First-principles data

Formula, Space group, System, Method, Result
CaRu2P2 (calcium ruthenium phosphide), I4/mmm, -, TM, electronic DOS in a window of about ±0.4 eV centered on the Fermi energy 0.307 states/eV per atom
Ti6Ga2C (titanium gallium carbide), P4/mmm, "Nb replacing Ti (Nb_Ti) (12-fold site), 1 in 24", DFT-HSE06, electronic DOS in a window of about ±0.4 eV centered on the Fermi energy 0.656 states/eV per atom
TcSi, P213, "neutral Tc vacancy, 32-atom cell", DFT-r2SCAN, electronic DOS in a window of about ±0.4 eV centered on the Fermi energy 0.657 states/eV per atom
La4GeAsS2, P2/m, "neutral As monovacancy (V_As), 32-atom cell", HISS, electronic DOS in a window of about ±0.4 eV centered on the Fermi energy 0.277 states/eV per atom
CeNiAs, P-6m2, -, HISS, electronic DOS in a window of about ±0.4 eV centered on the Fermi energy 0.172 states/eV per atom; spin polarization P close to the Fermi level 31.57 %; max. atomic spin moment ms 0.993 μB
intermetallic Ca6Mg5Al, C2/m, "neutral Ca monovacancy (V_Ca) (next to 1 Al, 6 Ca and 7 Mg), 24-atom cell", rMS-RPBEl, electronic DOS in a window of about ±0.4 eV centered on the Fermi energy 0.718 states/eV per atom
TiNiSi4 (titanium nickel silicide), C2/m, -, DFT (LDA), electronic DOS in a window of about ±0.4 eV centered on the Fermi energy 0.361 states/eV per atom
Sc2HfS4 (scandium hafnium sulfide), Cmmm, "neutral H at an interstitial site (H_i), 28-atom cell", DFT-HSE06, electronic DOS in a window of about ±0.4 eV centered on the Fermi energy 0.310 states/eV per atom
NbTi5C6 (niobium titanium carbide), P-3m1, -, vdW-DF, electronic DOS in a window of about ±0.4 eV centered on the Fermi energy 0.221 states/eV per atom
Hf3NbC4 (hafnium niobium carbide), Cmmm, "neutral C self-interstitial (C_i), 32-atom cell", DFT-PBEsol, electronic DOS in a window of about ±0.4 eV centered on the Fermi energy 0.229 states/eV per atom
intermetallic Co3Pd2, P3m1, -, DFT-HSE06, electronic DOS in a window of about ±0.4 eV centered on the Fermi energy 0.372 states/eV per atom; spin polarization P close to the Fermi level -39.10 %; max. atomic spin moment ms 2.369 μB
Hf2STe3, Pm, "Sb substituting for Te (site 2 of 3), 1 in 12", rVV10, electronic DOS in a window of about ±0.4 eV centered on the Fermi energy 0.293 states/eV per atom
TaNbW2C3, R3m, "N substituting for C (site 3 of 3), 1 in 12", DFT-HSE06, electronic DOS in a window of about ±0.4 eV centered on the Fermi energy 0.362 states/eV per atom
intermetallic Pt5Au, P4/mmm, "Ni replacing Pt (Ni_Pt) (site 3 of 3), 10% Ni", DFT-PBEsol, electronic DOS in a window of about ±0.4 eV centered on the Fermi energy 1.252 states/eV per atom; spin polarization P close to the Fermi level -11.34 %; total spin magnetic moment of the cell 1.399 μB; max. atomic spin moment ms 0.638 μB
La2PdCu3, Fmmm, -, DFT-PBEsol, electronic DOS in a window of about ±0.4 eV centered on the Fermi energy 0.610 states/eV per atom
SrPt2Si, P3212, "La substituting for Sr, 1 in 9", DFT (LDA), electronic DOS in a window of about ±0.4 eV centered on the Fermi energy 0.396 states/eV per atom